{"formula": "copper(II) sulfide (CuS)", "sg": "R-3m", "case": "(0001)-oriented surface", "xc": "DFT-r2SCAN", "surface energy [J/m^2]": 0.3}
{"formula": "GdSb8(BF4)7F36(120) surface", "sg": "Pm", "xc": "r2SCAN+rVV10", "surface energy [J/m^2]": 0.1}
{"formula": "Mg15BeO16(111) surface", "sg": "Cm", "xc": "DFT-r2SCAN", "surface energy [J/m^2]": 1.1}
{"formula": "PbGeS4(021) surface", "sg": "P21/c", "xc": "DFT-r2SCAN", "remark": "perhaps lowered by a distortion", "surface energy [J/m^2]": 0.2}